First-principles data

PET-OMAD-S (machine-learned potential) run on Pd₅Au₂Cu (Pbam), neutral Cu monovacancy, relative to the pure elements, supercell of 32 atoms finished: formation energy = 1.42 eV
TM run on Ti₄SnN₂O (P6̄m2), neutral native N interstitial, relative to the pure elements, supercell of 32 atoms (remark: doubtful: it includes the strain energy of another functional's geometry) finished: formation energy = 1.04 eV
HSE run on Zr₆RuBi₂ (P31m), neutral Ru on the Bi site, relative to the pure elements, supercell of 27 atoms (remark: doubtful: it includes the strain energy of another functional's geometry) finished: formation energy = 1.50 eV
r²SCAN run on NaAuGe (Imm2), neutral Ge vacancy, 24-atom cell, from the pure elements finished: formation energy = 1.34 eV
MACE-MPA-0 (machine-learned potential) run on ordered MgS₀.₂₅Te₀.₇₅ (Pmm2), neutral Mg monovacancy (next to 4 Te), relative to the pure elements, supercell of 32 atoms finished: formation energy = 2.51 eV
LDA run on TiMn₂S₆ (P3̄m1), neutral S monovacancy (site 2 of 3), relative to the pure elements, supercell of 36 atoms (remark: doubtful: it includes the strain energy of another functional's geometry) finished: formation energy = 2.10 eV
r²SCAN run on PtAu₇ (Fm3̄m), neutral Au monovacancy (next to 12 Au), Pt-rich limit, 32-atom supercell finished: formation energy = 0.44 eV
HSE run on Ga4PAsSb2 (Pmm2), neutral Ga-on-P antisite, 32-atom cell, from the pure elements (remark: doubtful: it includes the strain energy of another functional's geometry) finished: formation energy = 1.96 eV
HSE run on La₂Rh₃AuGa₄ (P4̄m2), neutral Rh monovacancy (4-fold site), relative to the pure elements, supercell of 30 atoms (remark: doubtful: it includes the strain energy of another functional's geometry) finished: formation energy = 1.32 eV
r²SCAN run on Zr₆N₂O (Pnnm), neutral N monovacancy, relative to the pure elements, supercell of 36 atoms finished: formation energy = 3.84 eV
WC run on CsC₂O₂ (C2/m), neutral O monovacancy, relative to the pure elements, supercell of 40 atoms (remark: doubtful: it includes the strain energy of another functional's geometry) finished: formation energy = 4.51 eV
r²SCAN run on Zn₇S₅Te₂ (Cm), neutral Zn monovacancy (site 3 of 7), relative to the pure elements, supercell of 28 atoms finished: formation energy = 3.18 eV
r2SCAN+SOC run on La₄IrPdTe₂ (P2/m), neutral C interstitial, relative to the pure elements, supercell of 32 atoms (remark: doubtful: it includes the strain energy of another functional's geometry) finished: formation energy = 1.46 eV
HSE run on Zr₃AlO (Cmcm), neutral Al monovacancy, relative to the pure elements, supercell of 30 atoms (remark: doubtful: it includes the strain energy of another functional's geometry) finished: formation energy = 2.97 eV
r²SCAN run on Ta₇Ir (Pm3̄), neutral Ta on the Ir site, Ir-rich limit, 32-atom supercell finished: formation energy = 2.75 eV
HSE run on Ba₂CuBiO₆ (I4/mmm), neutral O monovacancy (site 1 of 2), relative to the pure elements, supercell of 40 atoms (remark: doubtful: it includes the strain energy of another functional's geometry) finished: formation energy = 0.29 eV
MACE-MPA-0 (machine-learned potential) run on Hg3Se2Te (Pmm2), neutral Se vacancy (site 1 of 3), 24-atom cell, from the pure elements finished: formation energy = 1.57 eV
r2SCAN+D3(BJ) run on In5Ga3Te4Se4 (Cm), neutral In vacancy (site 5 of 5), 48-atom cell, from the pure elements finished: formation energy = 3.48 eV
r²SCAN run on Cr₄AlTe₈ (F4̄3m), neutral Cr monovacancy, relative to the pure elements, supercell of 26 atoms finished: formation energy = 2.55 eV
SevenNet-0 (machine-learned potential) run on Ti₅Ta₃C₄ (R3m), neutral Ti monovacancy (site 3 of 3), relative to the pure elements, supercell of 24 atoms finished: formation energy = 4.32 eV
GGA-PBEsol run on Fe₂Ni₉Zn (P4/mmm), neutral Ni monovacancy (site 4 of 4), relative to the pure elements, supercell of 48 atoms finished: formation energy = 1.75 eV
HSE run on Au₂Ni₃Sn₂ (R3̄m), neutral native Au interstitial, relative to the pure elements, supercell of 28 atoms (remark: doubtful: it includes the strain energy of another functional's geometry) finished: formation energy = 1.00 eV
SevenNet-0 (machine-learned potential) run on GdSiO (C2/m), neutral Si vacancy, 24-atom cell, from the pure elements finished: formation energy = 1.37 eV
GGA-PBEsol run on B₃NPAs (Cm), neutral B monovacancy (next to 2 N), relative to the pure elements, supercell of 24 atoms finished: formation energy = 1.75 eV
LDA run on MoIrSi (Pnma), neutral Mo on the Ir site, relative to the pure elements, supercell of 24 atoms (remark: doubtful: it includes the strain energy of another functional's geometry) finished: formation energy = 1.36 eV
MS1 run on Zr₂InS₄ (P2/m), neutral native In interstitial, relative to the pure elements, supercell of 28 atoms (remark: doubtful: it includes the strain energy of another functional's geometry) finished: formation energy = 0.46 eV
r²SCAN run on GaAl₃As₂P₂ (Pm), neutral As monovacancy (next to 4 Al), relative to the pure elements, supercell of 32 atoms finished: formation energy = 4.47 eV
GGA-PBEsol run on CrAu₆In (P4/mmm), neutral Au on the In site, relative to the pure elements, supercell of 32 atoms (remark: not the ground state) finished: formation energy = 0.31 eV
HSE run on NiSe₂V₂O₁₀ (P1̄), neutral O monovacancy (site 5 of 5), relative to the pure elements, supercell of 30 atoms finished: formation energy = 2.08 eV
rVV10 run on Ag₁₄GaSn (Amm2), neutral Ag monovacancy (site 6 of 7), relative to the pure elements, supercell of 32 atoms (remark: doubtful: it includes the strain energy of another functional's geometry) finished: formation energy = 0.12 eV
GGA-PBEsol run on CdHg₂ZnTe₄ (P4̄m2), neutral Hg on the Zn site, relative to the pure elements, supercell of 32 atoms finished: formation energy = 0.46 eV
AM05 run on Zr₂Ir₃PtSi₄ (P4̄m2), neutral Ir on the Zr site, relative to the pure elements, supercell of 40 atoms (remark: doubtful: it includes the strain energy of another functional's geometry) finished: formation energy = 3.96 eV